AMSET without the carriers' screening of phonons (r2SCAN's bands fitted to HSE06's, with spin-orbit coupling) gives potassium tritelluride (No. 62) (temperature: 600, bands: hse06, carriers: electrons, doping: 19) an electron mobility at 600 K (AMSET) of 20 cm² V⁻¹ s⁻¹, a second-best-axis μ_n at 600 K computed with AMSET of 14 cm² V⁻¹ s⁻¹, a relative contribution of polar optical phonons to electron scattering in the pure crystal at 600 K of 90 %, a Fröhlich scattering rate for electrons in the pristine material at 600 K of 223.5 per ps, a μ_n from AMSET at 600 K and 10¹⁹ electrons/cm³ of 18 cm² V⁻¹ s⁻¹ and an n-type electrical conductivity from AMSET at a carrier density of 10¹⁹ cm⁻³ and T = 600 K of 29 S/cm.
AMSET without the carriers' screening of phonons (r2SCAN's bands fitted to HSE06's, with spin-orbit coupling) predicts that Bi2OS2 (No. 129) has an electron mobility at 600 K (AMSET) of 51 cm² V⁻¹ s⁻¹, a peak n-type thermoelectric power factor S²σ at 600 K from AMSET of 16.5 μW/(cm K²), a thermoelectric power from AMSET for 10¹⁹ electrons/cm³ at 600 K of -335 uV/K, a peak n-type ZT at 600 K with an assumed lattice thermal conductivity of 0.70, a second-best-axis μ_n at 600 K computed with AMSET of 77 cm² V⁻¹ s⁻¹ and a Fröhlich scattering rate for electrons in the pristine material at 600 K of 155.8 per ps.
AMSET without the carriers' screening of phonons (r2SCAN's bands fitted to HSE06's, with spin-orbit coupling) gives chalcopyrite CuBSe2 an electron mobility at 600 K (AMSET) of 166 cm² V⁻¹ s⁻¹, a peak n-type thermoelectric power factor S²σ at 600 K from AMSET of 42.8 μW/(cm K²), a thermoelectric power from AMSET for 10¹⁹ electrons/cm³ at 600 K of -310 uV/K, a peak n-type ZT at 600 K with an assumed lattice thermal conductivity of 0.76, a second-best-axis μ_n at 600 K computed with AMSET of 188 cm² V⁻¹ s⁻¹ and a Fröhlich scattering rate for electrons in the pristine material at 600 K of 22.7 per ps.
AMSET without the carriers' screening of phonons (r2SCAN's bands fitted to HSE06's, with spin-orbit coupling) gives B3 beryllium telluride an electron mobility at 600 K (AMSET) of 116 cm² V⁻¹ s⁻¹, a peak n-type thermoelectric power factor S²σ at 600 K from AMSET of 30.6 μW/(cm K²), a thermoelectric power from AMSET for 10¹⁹ electrons/cm³ at 600 K of -381 uV/K, a peak n-type ZT at 600 K with an assumed lattice thermal conductivity of 1.05, a second-best-axis μ_n at 600 K computed with AMSET of 116 cm² V⁻¹ s⁻¹ and a Fröhlich scattering rate for electrons in the pristine material at 600 K of 28.9 per ps.
AMSET without the carriers' screening of phonons (r2SCAN's bands fitted to HSE06's, with spin-orbit coupling) gives SrBi2Se4 (No. 166) an electron mobility at 600 K (AMSET) of 64 cm² V⁻¹ s⁻¹, a peak n-type thermoelectric power factor S²σ at 600 K from AMSET of 2.4 μW/(cm K²), a thermoelectric power from AMSET for 10¹⁹ electrons/cm³ at 600 K of -172 uV/K, a peak n-type ZT at 600 K with an assumed lattice thermal conductivity of 0.13, a second-best-axis μ_n at 600 K computed with AMSET of 86 cm² V⁻¹ s⁻¹ and a Fröhlich scattering rate for electrons in the pristine material at 600 K of 141.4 per ps.
AMSET without the carriers' screening of phonons (r2SCAN's bands fitted to HSE06's, with spin-orbit coupling) gives BaAgP (No. 194) an electron mobility at 600 K (AMSET) of 20 cm² V⁻¹ s⁻¹, a peak n-type thermoelectric power factor S²σ at 600 K from AMSET of 16.2 μW/(cm K²), a thermoelectric power from AMSET for 10¹⁹ electrons/cm³ at 600 K of -405 uV/K, a peak n-type ZT at 600 K with an assumed lattice thermal conductivity of 0.59, a second-best-axis μ_n at 600 K computed with AMSET of 25 cm² V⁻¹ s⁻¹ and a Fröhlich scattering rate for electrons in the pristine material at 600 K of 147.2 per ps.
AMSET without the carriers' screening of phonons (r2SCAN's bands fitted to HSE06's, with spin-orbit coupling) predicts that Bi2GeTe4 (No. 166) has an electron mobility at 600 K (AMSET) of 130 cm² V⁻¹ s⁻¹, a peak n-type thermoelectric power factor S²σ at 600 K from AMSET of 10.6 μW/(cm K²), a thermoelectric power from AMSET for 10¹⁹ electrons/cm³ at 600 K of -129 uV/K, a peak n-type ZT at 600 K with an assumed lattice thermal conductivity of 0.29, a second-best-axis μ_n at 600 K computed with AMSET of 185 cm² V⁻¹ s⁻¹ and a Fröhlich scattering rate for electrons in the pristine material at 600 K of 72.2 per ps.